{"formula": "In4AlN2Sb3", "sg": "R3m", "xc": "DFT (PBEsol)", "remark": "doubtful", "N(E) within ~0.2 eV of EF [states/eV per atom]": 0.227}
{"formula": "TiNbCu2", "sg": "P2/m, no. 10", "xc": "DFT (LDA)", "N(E) within ~0.2 eV of EF [states/eV per atom]": 0.822}
{"formula": "Ga3AsSb2", "sg": "P3m1, no. 156", "xc": "revPBE", "remark": "doubtful", "N(E) within ~0.2 eV of EF [states/eV per atom]": 0.026}
{"formula": "(0001) Ir3Pt surface", "sg": "P6_3/mmc, no. 194", "case": "film 6.7 angstroms in thickness", "xc": "rVV10", "N(E) within ~0.2 eV of EF [states/eV per atom]": 1.619}